Calculated properties

## F-terminated amorphous SiO2 (4.1 F nm⁻²), C atom (bonded to H and 2 N; C-N 1.32 to 1.33 Å) of intact adsorbed 1,2,4-triazole, coverage 0.69 per nm²
r2SCAN on r2SCAN+rVV10 geometries results
remark: one small patch, and a learned potential made the glass; the surface is metastable, as it has a lower form
Q_Bader of C (ground state): 1.12 e
net Bader charge of the core-ionized carbon atom, core-hole charge included: -0.14 e
number of electrons gained by the adsorbate on core-hole formation from Bader analysis, which overestimates the charge transfer: 0.11

## bare, unpassivated amorphous HfO2, C atom (in C2H3O2; bonded to 2 O and C) of reacted acetic acid (split into C2H3O2 (on Hf) and H (on O)), coverage 0.84 per nm²
r2SCAN on r2SCAN+rVV10 geometries results
remark: one small patch, and a learned potential made the glass; other products may be lower; less sure, as electrons probably drifted into a level that the hole pulls down
net Bader charge of the core-ionized carbon atom, core-hole charge included: 0.50 e
number of electrons gained by the adsorbate on core-hole formation from Bader analysis, which overestimates the charge transfer: 0.22